DFT results

At the r2SCAN level, BaCr5S8 [No. 12] (remark: the magnetic order is undecided) shows a magnetization M of 0.0 μB/atom.
According to r2SCAN, from the elastic constants, Au7InGa3Rh3O14 [No. 173] has a longitudinal elastic wave velocity of the polycrystalline aggregate of 4.83 km s⁻¹, a shear-wave speed in the polycrystal of 2.24 km s⁻¹ and an elastic Debye temperature of 315 K.